TlPO4 (I41/amd) by HSE06 → theoretical least direct gap 3.01 eV, theoretical band gap with spin-orbit coupling 2.99 eV
Cs3F16K3Mg5 (I4mm, No. 107) by r2SCAN+rVV10 → formation energy -3.54 eV per atom